First-principles data

Zn2Cd3Te5 [#119]
functional: PBEsol
hole effective mass m_h* harmonically averaged over directions: 0.154 m_0
Hill shear modulus: 17.14 GPa
Hill Young's modulus E_H: 45.58 GPa
elastic modulus C11: 71.31 GPa
elastic modulus C12: 24.12 GPa